First-principles data

monoclinic Ag2HgSiO4 [Pc, #7], under uniaxial strain of -0.8% in the [010] direction by SevenNet-l3i5 (machine-learned potential) → volume per atom 15.0 Å³ per atom
tetragonal Pb3SnSe4 [P4/mmm, #123] by PET-OMat-S (machine-learned potential) → volume per atom 29.5 Å³ per atom
HfVMnOs [F-43m] by SevenNet-0 (machine-learned potential) → longitudinal wave speed cL in a polycrystal 3.893 km/s, polycrystalline shear wave velocity 1.299 km/s, Debye temperature from elastic constants 178.7 K
GaAlP2 [P3m1], +0.75% uniaxial strain along [11-20] by PBE → lowest q = 0 optical phonon frequency ν_opt (minus sign if imaginary) 69.06 cm⁻¹, one-third of the trace of the high-frequency dielectric tensor 9.274, zero-frequency electronic refractive index (directional average) 3.045
trigonal Cr3Mo3CN5 [P3m1, #156] by MACE-MPA-0 (machine-learned potential) → E_form -0.25 eV atom⁻¹
monoclinic CoPt4Al7 [P2/m, #10], at a pressure of 4 GPa by PBE → density of states within about 0.4 eV of the Fermi energy 0.440 states/eV per atom
monoclinic PtPdSi2 [P2_1/m, #11], under uniaxial strain of -1% in the [100] direction by PW91 → theoretical E_gap 0.00 eV
trigonal Ga3AlP4 [P3m1, #156] by PBEsol → volumetric mass density 3.702 g/cm³, ⟨dNN⟩ 2.355 Å, unit-cell parameter a 3.840 Å, cell parameter along the c axis 12.65 Å, mean P-site bond distance (CN = 4) 2.358 Å
tetragonal MgNi2O4 [I4_1/amd, #141] by PBE+U → theoretical gap between occupied and unoccupied bands at the sampled k-points (may overestimate the band gap, reported as 0 below 0.1 eV) 0.28 eV
HfZrSe4 [Pmmn] by r2SCAN → E_form -1.25 eV atom⁻¹
orthorhombic NaVF5 [Pnma, #62] by PBE+U → volume per atom 15.0 Å³ per atom
tetragonal Sr2TiN2Cl2 [I4/mmm, #139] by SevenNet-0 (machine-learned potential) (remark: without LO-TO splitting) → top zone-centre optical mode 432 cm⁻¹